Simulation summary

RPBE on r2SCAN+rVV10 geometries run on single Zr atom on freestanding graphene with a four-atom vacancy (one C atom and its three neighbours missing) (remark: the same calculation in r2SCAN+rVV10 missed its lab check) finished: adsorption energy at the most stable site, relative to the isolated atom (positive = bound) = 5.74 eV, relative energy of the permeation transition state (reference: isolated atom) = -5.42 eV, relative energy of the deepest site (zero: adatom on pristine sheet) = -4.35 eV, transition-state energy of through-layer migration, adatom on the pristine layer as reference = -4.03 eV
rev-vdW-DF2 on r2SCAN+rVV10 geometries run on single Rh adatom on free-standing pristine graphene under 2% biaxial tensile strain (remark: the same calculation in r2SCAN+rVV10 missed its lab check) finished: adsorption energy at the most stable site, relative to the isolated atom (positive = bound) = 1.97 eV, relative energy of the permeation transition state (reference: isolated atom) = 6.08 eV
r2SCAN+rVV10 run on one Ag atom on free-standing pristine monolayer 1H-MoS2, at 2% biaxial tension (remark: this method missed its lab check) finished: adsorption energy at the most stable site, relative to the isolated atom (positive = bound) = 0.86 eV, relative energy of the permeation transition state (reference: isolated atom) = 3.85 eV, relative energy of the deepest site (zero: Ag atom in its bulk) = 2.30 eV, energy at the through-sheet saddle point with respect to bulk silver = 7.02 eV
rev-vdW-DF2 on r2SCAN+rVV10 geometries run on one hafnium atom on an unsupported, defect-free monolayer of 1T-HfSe2 (remark: the same calculation in r2SCAN+rVV10 missed its lab check; may not be converged) finished: adsorption energy at the most stable site, relative to the isolated atom (positive = bound) = 4.68 eV, relative energy of the permeation transition state (reference: isolated atom) = -3.19 eV
rev-vdW-DF2 on r2SCAN+rVV10 geometries run on single Bi atom on free-standing ML 1T-PtS2 with a top-bottom S vacancy pair at the shortest possible separation (remark: the same calculation in r2SCAN+rVV10 missed its lab check; may not be converged; the empty opening is metastable) finished: adsorption energy at the most stable site, relative to the isolated atom (positive = bound) = 3.54 eV, relative energy of the permeation transition state (reference: isolated atom) = -1.33 eV, relative energy of the deepest site (zero: adatom on pristine sheet) = -2.57 eV, transition-state energy of through-layer migration, adatom on the pristine layer as reference = -0.36 eV
RPBE on rev-vdW-DF2 geometries run on one Sr atom on free-standing monolayer 1H-TaS2 with one S vacancy in the upper face (remark: the same calculation in r2SCAN+rVV10 missed its lab check; a site away from the opening is lower) finished: adsorption energy at the most stable site, relative to the isolated atom (positive = bound) = 3.50 eV, relative energy of the deepest site (zero: adatom on pristine sheet) = 0.61 eV
HSE06+rVV10 on r2SCAN+rVV10 geometries run on one Mn atom on free-standing monolayer 1T-TiS2 with one S vacancy in the upper face (remark: the same calculation in r2SCAN+rVV10 missed its lab check; a site away from the opening is lower) finished: adsorption energy at the most stable site, relative to the isolated atom (positive = bound) = 2.88 eV, relative energy of the deepest site (zero: adatom on pristine sheet) = 0.04 eV
HSE06+rVV10 on r2SCAN+rVV10 geometries run on one Mn atom on free-standing graphene with a Stone-Wales defect (remark: the same calculation in r2SCAN+rVV10 missed its lab check) finished: adsorption energy at the most stable site, relative to the isolated atom (positive = bound) = 0.75 eV, relative energy of the permeation transition state (reference: isolated atom) = 3.67 eV, relative energy of the deepest site (zero: adatom on pristine sheet) = -0.72 eV, transition-state energy of through-layer migration, adatom on the pristine layer as reference = 3.71 eV
r2SCAN+rVV10 run on one Nb atom on free-standing graphene with a four-atom hole (one C and its three neighbours) (remark: this method missed its lab check) finished: adsorption energy at the most stable site, relative to the isolated atom (positive = bound) = 6.37 eV, relative energy of the deepest site (zero: Nb atom in its bulk) = 0.39 eV, relative energy of the deepest site (zero: adatom on pristine sheet) = -5.13 eV
HSE06+rVV10 on r2SCAN+rVV10 geometries run on single Bi atom on freestanding monolayer 1H-WSe2 with a V_W defect (remark: the same calculation in r2SCAN+rVV10 missed its lab check) finished: adsorption energy at the most stable site, relative to the isolated atom (positive = bound) = 3.99 eV, relative energy of the permeation transition state (reference: isolated atom) = -1.30 eV, relative energy of the deepest site (zero: adatom on pristine sheet) = -3.65 eV, transition-state energy of through-layer migration, adatom on the pristine layer as reference = -0.95 eV
r2SCAN+rVV10 run on single Cd atom on freestanding monolayer 1H-MoSe2 with a V_Mo defect (remark: this method missed its lab check) finished: adsorption energy at the most stable site, relative to the isolated atom (positive = bound) = 2.58 eV, relative energy of the deepest site (zero: Cd atom in its bulk) = -1.25 eV, relative energy of the deepest site (zero: adatom on pristine sheet) = -2.33 eV
PBEsol on rescaled r2SCAN geometries run on Cu (space group Fm-3m), C-O pair (interstitial C and interstitial O), 108-site supercell, 3.75 Å apart, sharing 1 host neighbour, C beside 6 Cu, O beside 6 Cu (remark: not checked against measurements) finished: binding energy of the complex (positive if association is favoured) = 0.100 eV
r2SCAN+rVV10 run on one Ag atom on free-standing pristine monolayer 1T-PtS2 (remark: this method missed its lab check) finished: adsorption energy at the most stable site, relative to the isolated atom (positive = bound) = 1.39 eV, relative energy of the deepest site (zero: Ag atom in its bulk) = 1.78 eV
rev-vdW-DF2 on r2SCAN+rVV10 geometries run on one W atom on suspended single-layer h-BN with a 21.8° tilt GB made of 5-7 rings, N-N bonded (remark: the same calculation in r2SCAN+rVV10 missed its lab check) finished: adsorption energy at the most stable site, relative to the isolated atom (positive = bound) = 3.51 eV, relative energy of the deepest site (zero: adatom on pristine sheet) = -3.16 eV
HSE06+rVV10 on r2SCAN+rVV10 geometries run on single Au adatom on a free-standing pristine 1H-MoS2 monolayer (remark: the same calculation in r2SCAN+rVV10 missed its lab check) finished: adsorption energy at the most stable site, relative to the isolated atom (positive = bound) = 0.80 eV, relative energy of the permeation transition state (reference: isolated atom) = 4.84 eV
rev-vdW-DF2 on r2SCAN+rVV10 geometries run on one Zn atom on free-standing pristine monolayer GaSe (remark: the same calculation in r2SCAN+rVV10 missed its lab check) finished: adsorption energy at the most stable site, relative to the isolated atom (positive = bound) = 0.11 eV, relative energy of the permeation transition state (reference: isolated atom) = 2.07 eV